Task: estimate the PET-MAD-S 1.6 (machine-learned potential) result for TaGaO4 (010) (Pna21, #33) (13.9 Å slab).
Answer: surface energy 1.79 J/m2

Task: estimate the PBEsol result for AlPtW2Mo3Ti (Pm, #6).
Answer: bulk modulus 252 GPa

Q: What does HSE06 give for Pd7Rh2 (10-10) (P-31m, #162) (16.3 Å slab)?
A: The computed band gap is 0.00 eV.

Q: What does r2SCAN+SOC give for As substituting for Bi in Mg2Au3Bi (P4/mmm) (1 in 4)?
A: The density of states within about 0.4 eV of the Fermi level is 0.366 states/eV per atom.

Q: What does HSE06+D3(BJ) give for a neutral missing Sn atom (site 3 of 5) in Sn5Mg3O8 (Pm, #6) (supercell of 32 atoms)?
A: The computed widest gap near the Fermi level is 0.839 eV and the computed gap between filled and empty levels is 0.000 eV.

Q: What does r²SCAN give for Ge7C (Pmm2, #25)?
A: The lattice constant a is 3.815 Å, the lattice constant b is 7.671 Å and the lattice constant c is 5.397 Å.

Q: What does r2SCAN+SOC give for AlLa (Cmcm, #63)?
A: The density of states within about 0.4 eV of the Fermi level is 0.600 states/eV per atom.

Task: estimate the LDA result for Ga3ZnCa (I4mm, #107).
Answer: computed band gap 0.00 eV

Q: What does HSE06 give for a neutral Sb vacancy (site 3 of 4) in La4Ni3Sb8 (P-4m2) (30-atom cell, from the pure elements) (remark: doubtful: it includes the strain energy of another functional's geometry)?
A: The defect formation energy is 2.76 eV.

Q: What does r²SCAN give for In4Pd5Zr (101) (P4/mmm, #123) (9.8 Å slab)?
A: The density of states within about 0.2 eV of the Fermi level is 0.497 states/eV per atom.

Q: What does AM05 give for neutral Li in an interstitial position in zincblende MgS (54-atom supercell, Mg-rich conditions) (remark: doubtful: it includes the strain energy of another functional's geometry)?
A: The defect formation energy is 0.72 eV.

Task: estimate the HSE06 result for WSi5C5N (P1, #1) (closely spaced impurity pair) (remark: doubtful: it includes the strain energy of another functional's geometry).
Answer: interaction energy of the pair (negative for attraction) -0.042 eV

Task: estimate the r²SCAN result for Al2CuAgTe4 (100) (I-42m, #121) (12.1 Å slab).
Answer: computed band gap 0.97 eV

Q: What does r2SCANh give for Rh5Nb4As5 (I-4, #82)?
A: The computed widest gap near the Fermi level is 1.576 eV and the computed gap between filled and empty levels is 1.576 eV.

Q: What does r2SCAN0 give for MgFr2S2 (Ibam, #72)?
A: The computed widest gap near the Fermi level is 4.127 eV and the computed gap between filled and empty levels is 4.127 eV.

Q: What does HISS give for a neutral missing O atom (site 4 of 4) in Cr2SrBa2O8 (R3m, #160) (supercell of 26 atoms)?
A: The net spin moment of the cell is 6 μB and the largest spin moment on one atom is 2.250 μB.

Task: estimate the PBEsol result for neutral H in an interstitial position in TaSi2C3 (I-4m2, #119) (30-atom simulation cell, with respect to the elemental phases).
Answer: defect formation energy 0.31 eV

Task: estimate the r²SCAN result for a Nb-on-Hf substitution (site 2 of 2) in ZrHf3O8 (I-42m, #121) (sublattice concentration 1/12) (remark: doubtful: differences from other cells or methods may come from unequal k-meshes, smearings or other settings).
Answer: largest spin moment on one atom 0.559 μB

Task: estimate the HSE06 result for ScHfTaO6 (P42nm).
Answer: computed smallest direct gap 5.225 eV

Task: estimate the SevenNet-l3i5 (machine-learned potential) result for Zn2Ba2O2SeTe (11-20) (P3m1, #156) (10.5 Å slab).
Answer: surface energy 0.36 J/m2

Task: estimate the r²SCAN result for Ir3Hf2Mg (101) (P4/mmm, #123) (12.0 Å slab).
Answer: work function 3.65 eV

Task: estimate the HSE06 result for AlMo (110) (Fd-3m, #227) (8.7 Å slab) (remark: doubtful: it includes the strain energy of another functional's geometry).
Answer: surface energy 2.28 J/m2

Q: What does HSE06 give for a neutral C vacancy in Y4SnC2Bi (P-6m2) (32-atom cell)?
A: The density of states within about 0.4 eV of the Fermi level is 0.331 states/eV per atom.

Q: What does PBEsol give for Sc2NS (P63/mmc)?
A: The energy of formation is -2.04 eV/atom.

Task: estimate the B3PW91 result for Pb substituting for Al (site 3 of 4) in GaAlP2 (P3m1) (1 in 16).
Answer: computed gap between filled and empty levels 0.000 eV

Task: estimate the r²SCAN result for Zn2Mg3CdO6 (Cm, #8).
Answer: energy of formation -2.20 eV/atom

Q: What does HSE06+D3(BJ) give for Nb substituting for Hf (next to 3 S and 3 Se) in Hf4S4SeTe3 (P3m1) (1 in 12) (remark: doubtful: it includes the strain energy of another functional's geometry)?
A: The substitution energy is 2.74 eV.

Task: estimate the PBEsol result for a Pt-on-Ni substitution (6-fold site) in Ni2PdCoSi4 (Pm, #6) (doped with 12.5% platinum).
Answer: density of states within about 0.4 eV of the Fermi level 0.270 states/eV per atom

Q: What does GAM give for Al2Cu2SeTe3 (C2, #5)?
A: The shear modulus (Hill average) is 23.46 GPa, the Young's modulus (Hill average) is 58.91 GPa and the Poisson's ratio (Hill average) is 0.256.

Q: What does LDA give for Co4ScSb2 (P42/mnm, #136)?
A: The density of states within about 0.4 eV of the Fermi level is 1.331 states/eV per atom, the spin polarisation near the Fermi level is -33.65 % and the largest spin moment on one atom is 0.857 μB.

Q: What does PBEsol give for a Bi-on-Si substitution (4-fold site) in Cu4MgCa2Si3 (P-4m2, #115) (sublattice concentration 1/12)?
A: The density of states within about 0.4 eV of the Fermi level is 0.394 states/eV per atom.

Task: estimate the r2SCAN+rVV10 result for a Co-on-Ru substitution in Al3Ru2 (I4/mmm, #139) (sublattice concentration 1/10).
Answer: substitution energy 0.74 eV